DFT results

DFT (LDA) run on Ge4SSe3 [P21/m], neutral Se vacancy (site 1 of 3), 32-atom cell, from the pure elements (remark: doubtful: it relaxed to a cell whose proportions differ from the given one's by over 8%) finished: formation enthalpy = 2.30 eV
DFT-r2SCAN run on ordered Cd0.25Hg0.25Zn0.5Se [No. 1], neutral point defect V_Hg, 32 atoms per supercell, pure elements as reference finished: formation enthalpy = 2.24 eV
MS2 run on ordered HfGe0.5Si0.5O4 [No. 5], neutral point defect V_Hf (site 1 of 2), 24 atoms per supercell, pure elements as reference (remark: doubtful: it includes the strain energy of another functional's geometry) finished: formation enthalpy = 16.45 eV
r2SCAN+D4 run on Cd4ZnS4Se [Cm], neutral S vacancy (site 3 of 4), 30-atom cell, from the pure elements finished: formation enthalpy = 3.36 eV
DFT (LDA) run on Y2GaSnGe [P21/m], neutral Y vacancy, 30-atom cell, from the pure elements (remark: doubtful: it includes the strain energy of another functional's geometry) finished: formation enthalpy = 3.92 eV
HSE06+D3(BJ) run on In2SeS [Imm2], neutral H interstitial, 32-atom cell, from the pure elements (remark: doubtful: it includes the strain energy of another functional's geometry) finished: formation enthalpy = 1.54 eV
DFT-r2SCAN run on Cu2MoTe4 [I-4], neutral Cu vacancy, 35-atom cell, from the pure elements (remark: doubtful: it includes the strain energy of another functional's geometry) finished: formation enthalpy = 0.99 eV
DFT-PBEsol run on SrCaSiO4 [P21/m], neutral Li interstitial, 28-atom cell, from the pure elements finished: formation enthalpy = 1.20 eV
DFT (LDA) run on Ga1 In5 Sb6 [No. 3], neutral point defect V_Sb (next to 4 In), 24 atoms per supercell, pure elements as reference (remark: doubtful: it includes the strain energy of another functional's geometry) finished: formation enthalpy = 2.73 eV
DFT-r2SCAN run on Cd1 Mg2 S6 Zn3 [No. 8], neutral point defect V_S (next to 3 Mg and 1 Zn), 48 atoms per supercell, pure elements as reference finished: formation enthalpy = 4.49 eV
DFT-HSE06 run on Al1 Au4 [No. 87], neutral point defect H_i, 25-site supercell, μ_Au at the Au-rich limit (remark: doubtful: it includes the strain energy of another functional's geometry) finished: formation enthalpy = 0.98 eV
r2SCAN+D3(BJ)-ATM run on Al2 Pd1 Sc4 Zn1 [No. 166], neutral point defect Sc_Zn, 32 atoms per supercell, pure elements as reference finished: formation enthalpy = 1.19 eV
PET-OMat-S (machine-learned potential) run on P1 Sc1 Se1 Zr1 [No. 160], neutral point defect Se_i, 52 atoms per supercell, pure elements as reference finished: formation enthalpy = 2.76 eV
DFT-HSE06 run on Cr1 Ge1 Zr1 [No. 157], neutral point defect V_Zr, 27 atoms per supercell, pure elements as reference (remark: doubtful: it includes the strain energy of another functional's geometry) finished: formation enthalpy = 3.47 eV
rVV10 run on Cr1 P1 Se4 [No. 2], neutral point defect Li_i, 36 atoms per supercell, pure elements as reference finished: formation enthalpy = -1.19 eV
PET-OMat-S (machine-learned potential) run on Co2 In1 Sc1 [No. 123], neutral point defect V_Sc, 32 atoms per supercell, pure elements as reference finished: formation enthalpy = 3.64 eV
SevenNet-l3i5 (machine-learned potential) run on Co1 P1 Sc1 [No. 157], neutral point defect Co_Sc, 27 atoms per supercell, pure elements as reference finished: formation enthalpy = 2.36 eV
DFT-r2SCAN run on Ca2Pt4SnSi3 [P-4m2], neutral Si vacancy (4-fold site), 30-atom cell, from the pure elements finished: formation enthalpy = 0.42 eV
DFT-PBEsol run on Ir1 Pt2 Sc4 Zn1 [No. 166], neutral point defect Pt_Ir, 32 atoms per supercell, pure elements as reference finished: formation enthalpy = -0.40 eV
PET-OMat-S (machine-learned potential) run on W3Mo [Fm-3m], neutral W vacancy (next to 4 Mo and 4 W), 32-atom cell, Mo-rich finished: formation enthalpy = 3.18 eV
DFT-PBEsol run on Rh2PtCuAl8 [C222], neutral Cu-on-Pt antisite, 48-atom cell, from the pure elements finished: formation enthalpy = 1.43 eV
DFT-r2SCAN run on Au1 Ga3 Sc2 [No. 156], neutral point defect Sc_Au, 36 atoms per supercell, pure elements as reference finished: formation enthalpy = 2.49 eV
DFT-r2SCAN run on Cl6 K1 Rb2 Rh1 [No. 164], neutral point defect V_Cl, 30 atoms per supercell, pure elements as reference finished: formation enthalpy = 2.44 eV
DFT-PBEsol run on Mg2Ag3In [Cmmm], neutral C interstitial, 36-atom cell, from the pure elements finished: formation enthalpy = 3.49 eV
TM run on Al2 In5 P4 Sb3 [No. 8], neutral point defect Al_i, 42 atoms per supercell, pure elements as reference (remark: doubtful: it includes the strain energy of another functional's geometry) finished: formation enthalpy = 1.84 eV
DFT-HSE06 run on Au1 Cu7 Sn8 [No. 164], neutral point defect V_Cu (site 2 of 4), 48 atoms per supercell, pure elements as reference (remark: doubtful: it includes the strain energy of another functional's geometry) finished: formation enthalpy = 0.51 eV
DFT-r2SCAN run on MnFe14Ge [Cmmm], neutral Fe vacancy (site 3 of 6), 32-atom cell, from the pure elements finished: formation enthalpy = 1.34 eV
DFT-HSE06 run on Ag5 Al1 Cu6 [No. 8], neutral point defect V_Ag (next to 5 Ag, 2 Al and 5 Cu), 36 atoms per supercell, pure elements as reference (remark: doubtful: it includes the strain energy of another functional's geometry) finished: formation enthalpy = 0.69 eV
BEEF-vdW run on Bi2 Pd1 Zr6 [No. 157], neutral point defect V_Zr (14-fold site), 27 atoms per supercell, pure elements as reference (remark: doubtful: it includes the strain energy of another functional's geometry) finished: formation enthalpy = 2.09 eV
DFT-PBEsol run on Hf2Nb2C3 [P-1], neutral Nb interstitial, 35-atom cell, from the pure elements finished: formation enthalpy = 6.51 eV
DFT-HSE06 run on X2-Sc2SiO5, neutral point defect He_i, 32 atoms per supercell, pure elements as reference (remark: doubtful: it includes the strain energy of another functional's geometry) finished: formation enthalpy = 0.77 eV
r2SCAN+SOC run on MgZr4Cu [P4/mmm], neutral Zr-on-Cu antisite, 24-atom cell, from the pure elements finished: formation enthalpy = 1.80 eV